DFT results

We ran PET-OMat-S (machine-learned potential) on AgFeOTe [R3m] (remark: not the ground state) and found that its lowest Γ-point phonon frequency excluding acoustic modes (imaginary reported as negative) is 17.26 cm^-1.

When A15 SiV3 ((001) in-plane biaxial strain of -1%) is calculated with DFT-PBE, the electronic DOS in a window of about ±0.2 eV centered on the Fermi energy is 1.433 states/eV per atom, the ΔE vs. the undeformed cell is 0.716 meV atom⁻¹ and the average of the two in-plane principal stresses (tension taken as positive) is -2.248 GPa.

We ran DFT-r2SCAN on S5Se2Sn4Te [No. 8] ((001) in-plane biaxial strain of +1.5%) and found that its cell length a is 13.25 Å, its lattice constant b is 7.726 Å, its lattice parameter c is 7.580 Å, its calculated density is 4.798 g/cm^3, its average nearest-neighbor distance is 2.642 Å and its shortest bond length from Sn to its first coordination sphere is 2.580 Å.

When cubic K3Sb [Fm-3m] is calculated with MACE-MPA-0 (machine-learned potential) (remark: without LO-TO splitting), the highest optical phonon frequency at Γ is 125 cm^-1.